Compound; System; Functional; Remark; Result
OSG network (SiCOH) of composition Si27C18O45H54 with 1.5 silicon atoms per CH3 group; one H2O molecule, at one cell's bottleneck, centred 2.37 Å from the nearest atom of the undisturbed glass, closest contact H to H 2.08 Å; PBE0-D3(BJ) on r2SCAN+rVV10 geometries; "not checked against measurements; the glass is a bond-switching model; a lower path may be missing"; "bottleneck energy of the easiest permeation path through the glass, relative to the permeant in vacuum -0.17 eV; overall diffusion barrier along the optimal minimum-energy path (MEP) through the glass, referenced to the lowest-energy site 0.33 eV"
OSG network (SiCOH) of composition Si30C10O55H30 with a third as many CH3 groups as silicon atoms; one HCl molecule, at one cell's bottleneck, centred 1.13 Å from the nearest atom of the undisturbed glass, closest contact H to O 1.73 Å; r2SCAN on r2SCAN+rVV10 geometries; "not checked against measurements; the glass is a bond-switching model; the top is approximate, as no saddle converged"; "bottleneck energy of the easiest permeation path through the glass, relative to the permeant in vacuum 0.64 eV; overall diffusion barrier along the optimal minimum-energy path (MEP) through the glass, referenced to the lowest-energy site 0.86 eV"
a-Si4O5N2; one Kr atom, at one cell's bottleneck, in a ring of 6 Si, 1 N and 5 O atoms, centred 1.96 Å from the nearest atom of the undisturbed glass, closest contact Kr to O 2.61 Å; r2SCAN on r2SCAN+rVV10 geometries; "not checked against measurements; a learned potential made the glass"; "bottleneck energy of the easiest permeation path through the glass, relative to the permeant in vacuum 3.37 eV; overall diffusion barrier along the optimal minimum-energy path (MEP) through the glass, referenced to the lowest-energy site 3.37 eV"
OSG network (SiCOH) of composition Si22C22O33H66 with as many CH3 groups as silicon atoms; one CO molecule, at one cell's bottleneck, centred 1.5 Å from the nearest atom of the undisturbed glass, closest contact O to H 2.38 Å; PBE0-D3(BJ) on r2SCAN+rVV10 geometries; "not checked against measurements; the glass is a bond-switching model"; "bottleneck energy of the easiest permeation path through the glass, relative to the permeant in vacuum 0.44 eV; overall diffusion barrier along the optimal minimum-energy path (MEP) through the glass, referenced to the lowest-energy site 0.63 eV"
hydrogenated amorphous silicon carbonitride (a-SiCN:H, 39 at.% H, Si36N22C28H54 cell); one H2O molecule; rev-vdW-DF2 on r2SCAN+rVV10 geometries; "not checked against measurements; the glass is a bond-switching model; for the intact gas, which may also react with the glass"; "energy barrier for permeation from the gas phase to the highest saddle point on the most favourable path through the glass, median across 5 simulation cells 0.09 eV; activation energy for diffusion, from the most stable site to the top of the easiest path through the glass (median of 5 cells) 0.68 eV"
amorphous SiC:H dielectric whose H atomic fraction is 42% (represented by Si40C44H60); one CO molecule, at one cell's bottleneck, centred 1.62 Å from the nearest atom of the undisturbed glass, closest contact O to H 2.02 Å; rev-vdW-DF2 on r2SCAN+rVV10 geometries; "not checked against measurements; the glass is a bond-switching model; for the intact gas, which may also react with the glass"; "bottleneck energy of the easiest permeation path through the glass, relative to the permeant in vacuum 1.08 eV; overall diffusion barrier along the optimal minimum-energy path (MEP) through the glass, referenced to the lowest-energy site 1.11 eV"
densified a-SiO2; one HCl molecule, at one cell's bottleneck, in a ring of 8 Si and 8 O atoms, centred 1.77 Å from the nearest atom of the undisturbed glass, closest contact H to O 1.71 Å; r2SCAN on r2SCAN+rVV10 geometries; "not checked against measurements; the glass is a bond-switching model; for the intact gas, which may also react with the glass"; "bottleneck energy of the easiest permeation path through the glass, relative to the permeant in vacuum 2.29 eV; overall diffusion barrier along the optimal minimum-energy path (MEP) through the glass, referenced to the lowest-energy site 2.27 eV"
a-SiBCN (8 at.% H, Si28B24N54C8H10 supercell); one CO molecule, at one cell's bottleneck, in a ring of 3 Si, 4 B, 1 C and 6 N atoms, centred 1.56 Å from the nearest atom of the undisturbed glass, closest contact O to H 1.86 Å; PBE0-D3(BJ) on r2SCAN+rVV10 geometries; "not checked against measurements; the glass is a bond-switching model; for the intact gas, which may also react with the glass"; "bottleneck energy of the easiest permeation path through the glass, relative to the permeant in vacuum 1.64 eV; overall diffusion barrier along the optimal minimum-energy path (MEP) through the glass, referenced to the lowest-energy site 2.06 eV"
phosphosilicate glass (P/Si molar ratio 0.125, simulated as Si32P4O74); one HCl molecule, at one cell's bottleneck, in a ring of 9 Si, 1 P and 10 O atoms, centred 2.14 Å from the nearest atom of the undisturbed glass, closest contact H to O 2.06 Å; r2SCAN on r2SCAN+rVV10 geometries; "not checked against measurements; the glass is a bond-switching model; for the intact gas, which may also react with the glass; a lower path may be missing"; "bottleneck energy of the easiest permeation path through the glass, relative to the permeant in vacuum 1.39 eV; overall diffusion barrier along the optimal minimum-energy path (MEP) through the glass, referenced to the lowest-energy site 1.61 eV"
amorphous SiO2 containing one OH for every six silicon atoms (simulated as Si36O75H6); one He atom; PBE0-D3(BJ) on r2SCAN+rVV10 geometries; "not checked against measurements; the glass is a bond-switching model"; "energy barrier for permeation from the gas phase to the highest saddle point on the most favourable path through the glass, median across 5 simulation cells 0.22 eV; activation energy for diffusion, from the most stable site to the top of the easiest path through the glass (median of 5 cells) 0.28 eV"
a-Si2N2O; one H2 molecule, at one cell's bottleneck, in a ring of 7 Si, 5 N and 2 O atoms, centred 1.96 Å from the nearest atom of the undisturbed glass, closest contact H to O 1.99 Å; r2SCAN+rVV10; "not checked against measurements; a learned potential made the glass"; "bottleneck energy of the easiest permeation path through the glass, relative to the permeant in vacuum 1.17 eV; overall diffusion barrier along the optimal minimum-energy path (MEP) through the glass, referenced to the lowest-energy site 1.14 eV; change in the permeation barrier due to zero-point motion 0.18 eV"
a-HfO2; one He atom; rev-vdW-DF2 on r2SCAN+rVV10 geometries; "not checked against measurements; a learned potential made the glass; in some cells the top is approximate, as no saddle converged"; "energy barrier for permeation from the gas phase to the highest saddle point on the most favourable path through the glass, median across 5 simulation cells 2.14 eV; activation energy for diffusion, from the most stable site to the top of the easiest path through the glass (median of 5 cells) 1.57 eV"
hydrogenated amorphous silicon nitride (SiN:H) with 20% H (modelled as Si44N62H26); one Xe atom, at one cell's bottleneck, in a ring of 7 Si and 7 N atoms, centred 1.71 Å from the nearest atom of the undisturbed glass, closest contact Xe to H 2.51 Å; r2SCAN on r2SCAN+rVV10 geometries; "not checked against measurements; the glass is a bond-switching model; bonds of the glass change"; "bottleneck energy of the easiest permeation path through the glass, relative to the permeant in vacuum 6.42 eV; overall diffusion barrier along the optimal minimum-energy path (MEP) through the glass, referenced to the lowest-energy site 4.62 eV"
H-free a-SiO_xC_y with 9 at.% C (cell composition Si42C10O64); one N2 molecule, at one cell's bottleneck, in a ring of 12 Si, 1 C and 11 O atoms, centred 2.82 Å from the nearest atom of the undisturbed glass, closest contact N to O 2.90 Å; PBE0-D3(BJ) on r2SCAN+rVV10 geometries; "not checked against measurements; the glass is a bond-switching model; for the intact gas, which may also react with the glass; the top is approximate, as no saddle converged"; "bottleneck energy of the easiest permeation path through the glass, relative to the permeant in vacuum -0.10 eV; overall diffusion barrier along the optimal minimum-energy path (MEP) through the glass, referenced to the lowest-energy site 0.18 eV"
a-TiO2; one H2 molecule; r2SCAN+rVV10; "not checked against measurements; a learned potential made the glass; for the intact gas, which may also react with the glass; in some cells a lower path may be missing"; "energy barrier for permeation from the gas phase to the highest saddle point on the most favourable path through the glass, median across 5 simulation cells 1.44 eV; permeation barrier including zero-point energy, from the gas phase to the top of the easiest path through the glass (median over 5 cells) 1.63 eV; activation energy for diffusion, from the most stable site to the top of the easiest path through the glass (median of 5 cells) 1.30 eV; diffusion activation barrier ED with zero-point vibrational energy (deepest well to the highest point on the easiest path through the amorphous matrix, median for 5 cells) 1.38 eV"
a-C:H network whose H atomic fraction is 36% (represented by C96H54); one H2O molecule, at one cell's bottleneck, in a ring of 28 C atoms, centred 1.41 Å from the nearest atom of the undisturbed glass, closest contact H to C 1.91 Å; rev-vdW-DF2 on r2SCAN+rVV10 geometries; "not checked against measurements; the glass is a bond-switching model; for the intact gas, which may also react with the glass"; "bottleneck energy of the easiest permeation path through the glass, relative to the permeant in vacuum 1.06 eV; overall diffusion barrier along the optimal minimum-energy path (MEP) through the glass, referenced to the lowest-energy site 1.42 eV"
Si32C16O48H32 model of organosilicate glass (SiCOH) in which one bridge in four is CH2; one HCl molecule, at one cell's bottleneck, in a ring of 10 Si, 3 C and 7 O atoms, centred 1.3 Å from the nearest atom of the undisturbed glass, closest contact H to O 1.71 Å; r2SCAN on r2SCAN+rVV10 geometries; "not checked against measurements; the glass is a bond-switching model; the top is approximate, as no saddle converged"; "bottleneck energy of the easiest permeation path through the glass, relative to the permeant in vacuum 1.34 eV; overall diffusion barrier along the optimal minimum-energy path (MEP) through the glass, referenced to the lowest-energy site 1.61 eV"
sp²-bonded amorphous BN; one Xe atom, at one cell's bottleneck, in a ring of 7 B and 7 N atoms, centred 0.94 Å from the nearest atom of the undisturbed glass, closest contact Xe to N 2.58 Å; r2SCAN+rVV10; "not checked against measurements; the glass is a bond-switching model; bonds of the glass change"; "bottleneck energy of the easiest permeation path through the glass, relative to the permeant in vacuum 7.59 eV; overall diffusion barrier along the optimal minimum-energy path (MEP) through the glass, referenced to the lowest-energy site 8.04 eV; change in the permeation barrier due to zero-point motion 0.02 eV"
a-HfSiO4; one Ne atom, at one cell's bottleneck, in a ring of 2 Hf, 3 Si and 5 O atoms, centred 2.26 Å from the nearest atom of the undisturbed glass, closest contact Ne to O 2.47 Å; r2SCAN on r2SCAN+rVV10 geometries; "not checked against measurements; a learned potential made the glass; the top is approximate, as no saddle converged"; "bottleneck energy of the easiest permeation path through the glass, relative to the permeant in vacuum 0.51 eV; overall diffusion barrier along the optimal minimum-energy path (MEP) through the glass, referenced to the lowest-energy site 0.57 eV"
hydrogenated amorphous silicon carbonitride (a-SiCN:H, 21 at.% H, Si46N32C26H28 cell); one H2 molecule, at one cell's bottleneck, in a ring of 6 Si, 4 C and 2 N atoms, centred 1.34 Å from the nearest atom of the undisturbed glass, closest contact H to H 1.66 Å; PBE0-D3(BJ) on r2SCAN+rVV10 geometries; "not checked against measurements; the glass is a bond-switching model; for the intact gas, which may also react with the glass"; "bottleneck energy of the easiest permeation path through the glass, relative to the permeant in vacuum 1.48 eV; overall diffusion barrier along the optimal minimum-energy path (MEP) through the glass, referenced to the lowest-energy site 1.68 eV"
borophosphosilicate glass (Si28B6P4O75, B:P:Si = 3:2:14); one H2O molecule, at one cell's bottleneck, in a ring of 8 Si, 2 B, 1 P and 11 O atoms, centred 2.04 Å from the nearest atom of the undisturbed glass, closest contact H to O 1.58 Å; rev-vdW-DF2 on r2SCAN+rVV10 geometries; "not checked against measurements; the glass is a bond-switching model; a lower path may be missing"; "bottleneck energy of the easiest permeation path through the glass, relative to the permeant in vacuum 0.32 eV; overall diffusion barrier along the optimal minimum-energy path (MEP) through the glass, referenced to the lowest-energy site 0.87 eV"
Si30B8O72 glass (a borosilicate with cation ratio B:Si = 4:15); one H2 molecule, at one cell's bottleneck, in a ring of 7 Si, 3 B and 10 O atoms, centred 2.49 Å from the nearest atom of the undisturbed glass, closest contact H to O 2.40 Å; r2SCAN on r2SCAN+rVV10 geometries; "not checked against measurements; the glass is a bond-switching model; one of the path's saddles is unconfirmed, so the barrier may be too low"; "bottleneck energy of the easiest permeation path through the glass, relative to the permeant in vacuum 0.17 eV; overall diffusion barrier along the optimal minimum-energy path (MEP) through the glass, referenced to the lowest-energy site 0.22 eV"
amorphous SiOCN with 11% H (modelled as Si40O40N18C10H14); one H2O molecule, at one cell's bottleneck, in a ring of 7 Si, 2 N and 5 O atoms, centred 1.33 Å from the nearest atom of the undisturbed glass, closest contact H to O 1.40 Å; r2SCAN on r2SCAN+rVV10 geometries; "not checked against measurements; the glass is a bond-switching model; for the intact gas, which may also react with the glass"; "bottleneck energy of the easiest permeation path through the glass, relative to the permeant in vacuum 0.85 eV; overall diffusion barrier along the optimal minimum-energy path (MEP) through the glass, referenced to the lowest-energy site 1.32 eV"